Simulation summary

When TaTiC2 (P4/mmm) is calculated with r2SCAN meta-GGA, the resistivity–mean free path product in the basal plane is 9.542 10⁻¹⁶ Ω m² and the out-of-plane (c-axis) ρλ product is 9.487 10⁻¹⁶ Ω m².
We ran GGA-PBEsol on TiZrCN (R3m) and found that its resistivity–mean free path product in the basal plane is 10.02 10⁻¹⁶ Ω m² and its out-of-plane (c-axis) ρλ product is 9.128 10⁻¹⁶ Ω m².
We ran GGA-PBEsol on ScPdIn2 (P4/mmm, tetragonal) and found that its resistivity–mean free path product in the basal plane is 10.77 10⁻¹⁶ Ω m², its out-of-plane (c-axis) ρλ product is 12.25 10⁻¹⁶ Ω m², its Poisson's ratio (Voigt–Reuss–Hill average) is 0.329, its longitudinal wave speed c_L in a polycrystal is 4.214 km s⁻¹, its transverse elastic wave velocity in the polycrystal is 2.128 km s⁻¹ and its θ_D^el is 264.6 K.
When Sr2Cu2InSi (P4mm) is calculated with GGA-PBEsol, the resistivity–mean free path product in the basal plane is 13.24 10⁻¹⁶ Ω m², the out-of-plane (c-axis) ρλ product is 73.24 10⁻¹⁶ Ω m² and the longitudinal wave speed c_L in a polycrystal is 3.822 km s⁻¹.
We ran GGA-PBEsol on BaAuIn (P-6m2) (on the lattice of BaPdIn) and found that its resistivity–mean free path product in the basal plane is 16.75 10⁻¹⁶ Ω m² and its out-of-plane (c-axis) ρλ product is 12.63 10⁻¹⁶ Ω m².
We ran r2SCAN meta-GGA on Pt2AgB (R3m, rhombohedral) and found that its resistivity–mean free path product in the basal plane is 16.30 10⁻¹⁶ Ω m² and its out-of-plane (c-axis) ρλ product is 17.05 10⁻¹⁶ Ω m².
When YTaN2 (R-3m) is calculated with DFT-LDA, the resistivity–mean free path product in the basal plane is 9.091 10⁻¹⁶ Ω m² and the out-of-plane (c-axis) ρλ product is 14.37 10⁻¹⁶ Ω m².
When TiNiGa (I4mm, tetragonal) is calculated with r2SCAN meta-GGA, the resistivity–mean free path product in the basal plane is 14.17 10⁻¹⁶ Ω m² and the out-of-plane (c-axis) ρλ product is 8.939 10⁻¹⁶ Ω m².
When Na (Im-3m) (-0.75% biaxial strain in the (111) plane) is calculated with GGA-PBEsol, the resistivity–mean free path product in the basal plane is 13.87 10⁻¹⁶ Ω m², the out-of-plane (c-axis) ρλ product is 13.86 10⁻¹⁶ Ω m² and the ⟨σ_∥⟩ (tension positive) is -0.105 GPa.
We ran GGA-PBEsol on Sr2CuZnN (P4/mmm) and found that its resistivity–mean free path product in the basal plane is 18.87 10⁻¹⁶ Ω m², its out-of-plane (c-axis) ρλ product is 7.828 10⁻¹⁶ Ω m², its Poisson's ratio (Voigt–Reuss–Hill average) is 0.293, its longitudinal wave speed c_L in a polycrystal is 4.338 km s⁻¹, its transverse elastic wave velocity in the polycrystal is 2.348 km s⁻¹ and its θ_D^el is 282.6 K.
We ran r2SCAN meta-GGA on TiIn3 (I4/mmm, tetragonal) and found that its resistivity–mean free path product in the basal plane is 17.04 10⁻¹⁶ Ω m² and its out-of-plane (c-axis) ρλ product is 18.12 10⁻¹⁶ Ω m².
When hcp Ti is calculated with r2SCAN meta-GGA, the resistivity–mean free path product in the basal plane is 13.04 10⁻¹⁶ Ω m² and the out-of-plane (c-axis) ρλ product is 10.38 10⁻¹⁶ Ω m².
When CaAg3Ga2 (P6/mmm, hexagonal) is calculated with GGA-PBEsol, the resistivity–mean free path product in the basal plane is 15.96 10⁻¹⁶ Ω m², the out-of-plane (c-axis) ρλ product is 10.22 10⁻¹⁶ Ω m², the Poisson's ratio (Voigt–Reuss–Hill average) is 0.307, the longitudinal wave speed c_L in a polycrystal is 4.156 km s⁻¹, the transverse elastic wave velocity in the polycrystal is 2.193 km s⁻¹ and the θ_D^el is 272.0 K.
We ran r2SCAN+rVV10 on NbAuAl (P-6m2, hexagonal) and found that its resistivity–mean free path product in the basal plane is 15.48 10⁻¹⁶ Ω m² and its out-of-plane (c-axis) ρλ product is 18.91 10⁻¹⁶ Ω m².
We ran r2SCAN meta-GGA on Lu2N (R-3m, rhombohedral) and found that its resistivity–mean free path product in the basal plane is 10.60 10⁻¹⁶ Ω m² and its out-of-plane (c-axis) ρλ product is 33.62 10⁻¹⁶ Ω m².
We ran MS0 on white tin (Sn) and found that its resistivity–mean free path product in the basal plane is 8.169 10⁻¹⁶ Ω m² and its out-of-plane (c-axis) ρλ product is 9.184 10⁻¹⁶ Ω m².